Computed values

compound  case  theory  average distance between the defect S atom and 2 neighboring O atoms [Å]  total spin magnetic moment [μB]
monoclinic HfO2  sulfur–scandium defect pair (S_O–Sc_Hf), defect charge +3, O site with CN = 3, C1 point symmetry  r2SCAN meta-GGA  1.646  0